Calculated properties

DFT (r2SCAN) gives the (0001) surface of DyNiP [P63/mmc] (ending in Ni over P) an electron work function of 5.11 eV.
DFT (r2SCAN) predicts that the Lu6FeSb2(10-10) surface [P-62m] (Lu-terminated, with Sb beneath) has an azimuthally averaged tensile surface stress of 0.0 N/m.
DFT (r2SCAN) gives SrPdP [P63/mmc] an E_form of -1.12 eV/atom.
DD-RSH-CAM gives the F vacancy in SrSF [Cmce] (remark: further charges may be stable) a transition level ε(-1/+1) measured from the VBM of 1.21 eV, a transition level ε(-1/+1) measured down from the CBM of 2.69 eV, a transition level ε(-3/-1) measured from the VBM of 2.99 eV and a transition level ε(-3/-1) measured down from the CBM of 0.92 eV.
DD-RSH-CAM gives antisite Hf on the Ti sublattice in Hf3TiO8 [I-42m] a transition level ε(0/+2) measured from the VBM of 1.43 eV and a transition level ε(0/+2) measured down from the CBM of 4.85 eV.
r²SCAN+rVV10 with HSE06 band edges gives I on Se's site in TeSe [P1] (site 1a at 0.5 0.23 0.68) a transition level ε(-1/+1) measured from the VBM of 0.84 eV and a transition level ε(-1/+1) measured down from the CBM of 0.17 eV.
r²SCAN with HSE06 band edges gives the N vacancy in ScAl7N8 [Cm] (Wyck. 2a, frac. coords. 0.76 0 0.65, most defect-favoring growth limit) (remark: further charges may be stable) a formation energy E_f of the defect with charge -3 for a Fermi level at the top of the valence band of 17.35 eV.
r²SCAN with HSE06 band edges gives substitutional Cl on the O site in Ca2Ta2O7 [C2/m] (crystallographic position 8j, x/a = 0.23, y/b = 0.16, z/c = 0.21) a no. of unpaired e⁻ (charge +1) of 0.00, a no. of unpaired e⁻ (charge 0) of 1 and a no. of unpaired e⁻ (charge -1) of 0.00.